TiTe2 (space group Pa-3) by LDA (remark: doubtful) => energy difference ΔE with respect to the octahedral 1T phase 258.6 meV per atom
Pt2Sn (space group P63/mmc) by r²SCAN => density of electronic states g(E) within roughly 0.2 eV on either side of the Fermi level 0.405 states/eV per atom
BaCaPb (space group Pnma), at 1 GPa by r²SCAN => a 8.849 angstrom, b-axis lattice constant 5.309 angstrom, unit-cell parameter c 9.616 angstrom, mass per unit volume 5.655 g/cc, mean NN distance 3.359 angstrom, distance from barium to the closest atom in its first coordination shell 3.585 angstrom
TaCu3Al2 (space group P63/mmc) by PET-OMAD-S (machine-learned potential) => atomic volume 13.5 Å^3/atom
VZrS4 (space group I-4) by HSE06 => theoretical E_gap 1.61 eV
CdHgZn2S4 (space group I-42m), +1% uniaxial strain along [001] by HSE06 => atomic volume 22.7 Å^3/atom
Sc5Co4Si (space group P4/mmm) by PBEsol+DMFT => largest lasting magnetic moment of any d shell in the paramagnetic regime 0.332 μB, largest instantaneous d-shell moment m_inst 1.447 μB, quasiparticle mass enhancement 1/Z 1.554
Ba3SrPb2O6 (space group P-3m1) by SevenNet-0 (machine-learned potential) => lowest optical-branch frequency at the BZ center (negative for an imaginary mode) -133.6 cm⁻¹